According to GFN1-xTB (tight binding), hexagonal-diamond germanium (P63/mmc) (pressure: 3 GPa) has a softest optical mode frequency at q = 0 (negative if unstable) of 44.07 1/cm.

According to SevenNet-l3i5+D3(BJ) (machine-learned potential), CaZrO3 (P3m1) has a softest optical mode frequency at q = 0 (negative if unstable) of 160.2 1/cm.

At the PET-OMat-S (machine-learned potential) level, PtNi2CoAl2 (P4mm) shows a softest optical mode frequency at q = 0 (negative if unstable) of 104.1 1/cm.

According to SevenNet-l3i5 (machine-learned potential), TiMoN2 (P63/mmc) (at 16 GPa) has a softest optical mode frequency at q = 0 (negative if unstable) of 73.45 1/cm.

At the GGA-PBEsol level, Li3InN2 (I41/amd) shows a softest optical mode frequency at q = 0 (negative if unstable) of -205.2 1/cm.

According to vdW-DF-cx, HfZrSe4 (C2/m) has a softest optical mode frequency at q = 0 (negative if unstable) of 57.89 1/cm.

At the MEAM (force field) level, Co2Fe2Ni (I4mm) shows a softest optical mode frequency at q = 0 (negative if unstable) of 114.5 1/cm.

According to PET-OMat-S+D3(BJ) (machine-learned potential), Cd2PI (R3m) (under biaxial strain of -0.5% in the (0001) plane) has a softest optical mode frequency at q = 0 (negative if unstable) of 35.99 1/cm.

According to SevenNet-l3i5 (machine-learned potential), HfRuSi2 (Pmma) has a softest optical mode frequency at q = 0 (negative if unstable) of 20.82 1/cm.

As measured, SiC (2H, P63mc) at ambient pressure has an electronic permittivity of 6.51 (in the basal plane). According to GGA-PBE, 2H-silicon carbide (pressure: 5 GPa) has a softest optical mode frequency at q = 0 (negative if unstable) of 256.5 1/cm and an average ε∞ of 7.018.

At the PET-OMat-S (machine-learned potential) level, Pb4SSe3 (P4/mmm) (-4.5% uniaxial strain along [001], other dimensions held) shows a softest optical mode frequency at q = 0 (negative if unstable) of -31.37 1/cm.

At the MACE-MPA-0 (machine-learned potential) level, NbCrCSi (Pmm2) shows a softest optical mode frequency at q = 0 (negative if unstable) of 120.4 1/cm.

At the PET-OMat-S (machine-learned potential) level, WTeMoO9 (P2/m) shows a softest optical mode frequency at q = 0 (negative if unstable) of -335.4 1/cm.

According to SevenNet-0 (machine-learned potential), zirconium nitride (P63/mmc) (+1% strain applied along the [0001] axis) has a softest optical mode frequency at q = 0 (negative if unstable) of 85.06 1/cm.

At the GGA-PBE level, LaAl3O6 (R3) shows a softest optical mode frequency at q = 0 (negative if unstable) of 142.1 1/cm.

At the CHGNet 0.3.0 (machine-learned potential) level, GaAlAsSb (P3m1) shows a softest optical mode frequency at q = 0 (negative if unstable) of 37.95 1/cm.

According to SevenNet-0 (machine-learned potential), ScGaAl2Sb4 (P4/mmm) has a softest optical mode frequency at q = 0 (negative if unstable) of 13.76 1/cm.

At the GGA-PBEsol level, InGaP2 (P3m1) (under biaxial strain of -0.8% in the (0001) plane) (remark: doubtful: the pseudopotential, basis or grid may have caused an error) shows a softest optical mode frequency at q = 0 (negative if unstable) of 60.23 1/cm.

At the GGA-PBEsol level, AlBAs2 (R3m) shows a softest optical mode frequency at q = 0 (negative if unstable) of 85.49 1/cm.

At the SevenNet-l3i5 (machine-learned potential) level, LuAl2GaO6 (R3) shows a softest optical mode frequency at q = 0 (negative if unstable) of 143.7 1/cm.

At the PET-OMat-S (machine-learned potential) level, HfW2Si6 (C2/m) shows a softest optical mode frequency at q = 0 (negative if unstable) of 113.4 1/cm.

At the GGA-PBEsol level, Na3As (Fm-3m) (-1.5% uniaxial strain along [110], other dimensions held) shows a softest optical mode frequency at q = 0 (negative if unstable) of 89.56 1/cm.

According to PET-OMat-S (machine-learned potential), CdHgSe2 (P3m1) (+1.5% uniaxial deformation along [1-100], cell otherwise fixed) has a softest optical mode frequency at q = 0 (negative if unstable) of 28.32 1/cm.

According to GGA-PBEsol, a sheet of WSeTe (+0.5% biaxial strain in its plane) has a softest optical mode frequency at q = 0 (negative if unstable) of 140.0 1/cm.